Computed values

GaV<sub>2</sub>C MAX phase(11-20), film thickness 7.3 Å by GAM => electron work function 3.72 eV
Te (space group Pm-3m), (110) surface, 11.1 Å film by HSE06 => electron work function 4.83 eV [measured: Te (phase not stated): work function 4.95 eV (listed as electronic, not thermal, work function)]